First-principles data

r2SCAN+U predicts that Al2PuAmO6 (aluminum plutonium americium oxide) (space group I-42m) has a states at the Fermi level of 0.18 per eV per atom.
r²SCAN predicts that intermetallic La3Zn2In3 (space group Immm) has a states at the Fermi level of 0.47 per eV per atom.
r2SCAN+U gives Fe2(PO4)3 (space group R-3c) a states at the Fermi level of 0.17 per eV per atom.
r²SCAN gives intermetallic Sc4TiIn3 (space group I4/mmm) a states at the Fermi level of 0.52 per eV per atom.
r²SCAN predicts that Dy2B4C (space group Immm) has a states at the Fermi level of 0.22 per eV per atom.
r²SCAN gives intermetallic PdInGa4 (space group I4/mcm) a states at the Fermi level of 0.25 per eV per atom.
r²SCAN gives intermetallic BaNi2InSn (space group P4/nmm) a states at the Fermi level of 0.78 per eV per atom.
r²SCAN predicts that intermetallic MgHfPt4Zn2 (space group P4/mmm) has a states at the Fermi level of 0.28 per eV per atom.
r2SCAN+rVV10 predicts that vanadium(IV) telluride (space group C2/m) has a states at the Fermi level of 0.47 per eV per atom.
r2SCAN+rVV10 predicts that NiPd3Sb12 (space group R-3) has a states at the Fermi level of 0.56 per eV per atom.
r²SCAN predicts that intermetallic LaZr2 (space group Cmcm) has a states at the Fermi level of 0.64 per eV per atom.
r²SCAN predicts that manganese aluminum germanide (space group Pnma) has a states at the Fermi level of 0.37 per eV per atom.
r²SCAN predicts that Ni20Zn3P6 (nickel zinc phosphide) (space group Fm-3m) has a states at the Fermi level of 0.29 per eV per atom.
r²SCAN predicts that Y6Rh2C (yttrium rhodium carbide) (space group P21/c) has a states at the Fermi level of 0.65 per eV per atom.
r²SCAN gives TaReSi (tantalum rhenium silicide) (space group Ima2) a states at the Fermi level of 0.27 per eV per atom.
r²SCAN predicts that Ba2Cu6P5 (barium copper phosphide) (space group I4/mmm) has a states at the Fermi level of 0.45 per eV per atom.
r²SCAN predicts that ScMg2 (space group Cmcm) has a states at the Fermi level of 0.82 per eV per atom.
r²SCAN predicts that MgRh (space group C2/m) has a states at the Fermi level of 0.34 per eV per atom.
r²SCAN predicts that intermetallic Ru2MnGa (space group P4/mmm) has a states at the Fermi level of 0.62 per eV per atom.
r2SCAN+rVV10 predicts that C24H12Cl4N4O2S8 (space group P-1) has a states at the Fermi level of 0.097 per eV per atom.
r²SCAN predicts that intermetallic Ca7In2Ga (space group C2/c) has a states at the Fermi level of 0.45 per eV per atom.
r²SCAN predicts that intermetallic Sc2FeZn3 (space group R-3m) has a states at the Fermi level of 0.63 per eV per atom.
r²SCAN predicts that intermetallic Hf4VZn3 (space group P4/mmm) has a states at the Fermi level of 0.30 per eV per atom.
r2SCAN+rVV10 predicts that intermetallic La8InBi5 (space group I-4) has a states at the Fermi level of 0.79 per eV per atom.
r2SCAN+rVV10 predicts that intermetallic Ba2AgAuBi2 (space group P-6m2) has a states at the Fermi level of 0.031 per eV per atom.
r²SCAN gives Sc2MoRu5B2 (space group P4/mbm) a states at the Fermi level of 0.57 per eV per atom.
r²SCAN gives intermetallic Ta4Nb5Rh2 (space group C2/m) a states at the Fermi level of 0.59 per eV per atom.
r²SCAN gives neptunium monocarbide (space group R-3m) a states at the Fermi level of 0.67 per eV per atom.
r²SCAN gives intermetallic Sr3Pd4In4 (space group I-43m) a states at the Fermi level of 0.26 per eV per atom.
r²SCAN gives ScCo2Al (space group P4/mmm) a states at the Fermi level of 0.43 per eV per atom.
r²SCAN predicts that intermetallic MgRhPt (space group Imma) has a states at the Fermi level of 0.48 per eV per atom.
r²SCAN predicts that intermetallic La7Rh5 (space group C2/m) has a states at the Fermi level of 0.62 per eV per atom.